Computed values

HSE06 run on Nb2Cu3Al in P63/mmc, (10-10) surface, 8.5 Å film finished: magnetic moment per atom = 0.07 μB/atom
r2SCAN run on trigonal FeCo₄Ni (112̄0) surface in #156, 3.7-Å-thick slab (remark: doubtful: the cells may differ in a second way, such as a distortion that only some of them made, so their differences needn't come from the stated change) finished: magnetic moment per atom = 1.97 μB/atom
rMS-RPBEl run on tetragonal TiPtNiZn (100) surface in #119, 7.6-Å-thick slab finished: density of states within about 0.2 eV of the Fermi energy = 0.746 states/eV per atom
HSE06 run on triclinic Cr₂Hf₂C₃ in #2 finished: density of states within about 0.4 eV of the Fermi energy = 0.397 states/eV per atom
r2SCAN run on WPt14Pd in P4/mmm, Ir substituting for Pt (site 1 of 5), 1 in 28 finished: a-axis length = 5.576 angstrom, c-axis lattice parameter = 7.827 angstrom, ⟨d⟩ from the doped site to its 12 NNs = 2.774 angstrom, ΔV/V (per-atom volumes) = -0.231 %
TM run on monoclinic Sc₃As₂S in #15 finished: density of states within about 0.4 eV of the Fermi energy = 0.321 states/eV per atom
PBEsol run on tetragonal AgZnVO₄ (100) surface in #82, 12.6-Å-thick slab finished: surface energy per unit area = 0.47 J m⁻²
HSE06 run on orthorhombic Bi₃SbS₆ (110) surface in #36, 8.5-Å-thick slab finished: ionization potential = 5.71 eV